Computed values

crystal	symmetry	functional	remark	net magnetic moment [μB/atom]
NaBi7Sc8(BO3)16	R-3	r2SCANh	the magnetic order is undecided	0.03
Bi2Te2S	P-3m1, #164	rev-vdW-DF2	-	0.00
Al6Gd5LaO18	P21/m, #11	r2SCAN	the magnetic order is undecided	0.00
CuAc2O4	Pbcm, #57	r2SCAN	-	0.00
Re3ScN6	Cm, #8	r2SCAN	-	0.00
ZnSmAsO	R-3m, #166	r2SCAN	4f moments left out	0.00
Be2CdMg2Te5	Cc, #9	r2SCAN+rVV10	-	0.00
MgCuAsO4	Cmcm, #63	r2SCAN	-	0.00
PtCuTe	P-3m1, #164	r2SCAN+D4	-	0.00
BeHPO4·H2O	P1	r2SCAN+rVV10	-	0.00
GaNi2La2	Immm, #71	r2SCAN	-	0.00
IrNb5B4	Pmmn, #59	r2SCAN	-	0.00
EuB2O4	Pbcn	r2SCAN	the magnetic order is undecided	1.00
MnP-type nickel monosilicide	-	revTPSS	-	0.00
SnBi12O20	I23, #197	r2SCAN	-	0.00
germanium monoarsenide	P63/m, #176	r2SCAN	-	0.00
Co2Sm3Ge3	Cmcm, #63	r2SCAN	4f moments left out	0.00
tungsten dinitride	P6422, #181	HSE06	-	0.00
YAgCdF6	P-6	r2SCAN	-	0.00
wurtzite zinc(II) sulfide	-	r2SCAN	-	0.00
chalcopyrite SnMgAs2	-	r2SCAN+rVV10	-	0.00
Ti4GdC2O4	Cmc21, #36	r2SCAN	the magnetic order is undecided	0.59
CuCo2O4H	P21/m, #11	r2SCAN+U	-	0.00
Al4Mg2B2O11	C2/c, #15	r2SCAN	-	0.00